First-principles data

1. PbZrBa$_2$O$_6$ [Fm$\bar{3}$m], +1.5% biaxial strain parallel to (111), zero out-of-plane strain: DFT (PBEsol) electron effective mass m* 0.36 m_0
2. ZnPdO2 [Pmna]: SevenNet-0 (machine-learned potential) E$_{form}$ -0.86 eV/atom